According to r²SCAN, a Si dangling bond (backed by three Si, a model of the Pb1 centre) with added H near the interface of Si(001)/SiO2 interface, model 3 (1.1 Å into the Si from interface 1) (remark: one site in one model; shallow levels aren't counted; a lower structure may be missing) has a charge state stable for all Fermi levels in the Si band gap of 0.00 e.